crystal  symmetry  system  functional  result
Al3ScN4  Pm-3m  uniaxial ε_[110] = +3%, ε_⊥ = 0  PET-MAD-S 1.6 (machine-learned potential)  energy relative to the unstrained structure 13.08 meV/atom; longitudinal stress in uniaxial tension (+) or compression (−) 14.89 GPa
In3Sc3YN7  I4mm  +1.8% [110]/[001] shear strain  PET-OMat-S (machine-learned potential)  energy relative to the unstrained structure 1.584 meV/atom; shear stress σ_s 2.200 GPa